{"compound": "Cl on O's site in amorphous InGaZnO4", "system": "at an O site originally bonded to Zn at 1.91 Å, In at 2.16 Å, In at 2.16 Å, In at 2.29 Å", "method": "DFT-r2SCAN", "remark": "a learned potential made the glass; not checked against measurements; one site in one model; in a larger cell the conduction band may take its electrons", "transition level below conduction band (+1/-1) [eV]": -1.11}